First-principles data

compound, symmetry, case, functional, result
δ′-strontium metasilicate, "P2_1/c, no. 14", "Se_{O} (site 3 of 6), 1/24 substitution", SevenNet-l3i5 (machine-learned potential), substitution energy E_sub 5.06 eV
zirconium titanium cobalt germanide ZrTiCoGe, "Pmc2_1, no. 26", -, r2SCAN meta-GGA, formation enthalpy -0.52 eV/atom